## clean tungsten (110) surface, inhibitor layer of ethanol (bound by EtOH → C2H5O* + ½ H2), grafting density 0.7 molecules/nm², 1.48 nm² simulation cell
r²SCAN+rVV10 results
mean oxygen-tungsten bond length to the surface: 2.19 Å
mean q_B of the largest adsorbed fragment of each molecule: -0.65 e
change in the cell's dipole moment from the uninhibited surface (positive if its positive end points outward): 0.44 e Å